According to LAK, Sn₂WSe₄Te₂ (space group P3m1) has a calculated Eg of 0.00 eV.
According to SevenNet-0 (machine-learned potential), NiAg₂Cu₄ (space group R3m) has a volume per atom of 13.7 Å³/atom.
According to r²SCAN, La₂Al₂Ge (space group Cmcm) has an E_form of -0.73 eV/atom.
At the GGA-PBEsol level, Ta₂Nb₂SiC₂ (space group R3m) (+2.4% (0001) biaxial strain) (remark: doubtful) shows an energy relative to the unstrained structure of 13.54 meV atom⁻¹.
According to PET-MAD-S 1.6 (machine-learned potential), KSnP (space group P6₃mc) (remark: without LO-TO splitting) has an ω_max(Γ) of 305 cm-1.
According to OFR2, TaTe₂ (space group Pa3̄) has an electronic density of states near the Fermi level (within about 0.4 eV) of 1.214 states/eV per atom.
At the B3PW91 level, Cu₂CdGeSe₄ (space group Fmm2) shows a calculated Eg of 1.19 eV. Experimentally, Cu2CdGeSe4 (stannite, I-42m) has a band gap of 1.29 eV (300 K, indirect).
According to GGA-PBEsol, NaKSe (space group Cmme) (on the lattice of NaAgSe) has an electronic density of states near the Fermi level (within about 0.2 eV) of 0.177 states/eV per atom.